DFT (PBEsol) gives Zn3PbSn2As2P4 (I2_12_12_1) (remark: doubtful: it includes the strain energy of another functional's geometry) a ΔE_mix vs. P-4m2 Zn3PbSn2P6 and P-4m2 Zn3PbSn2As6 of 1.142 meV atom⁻¹.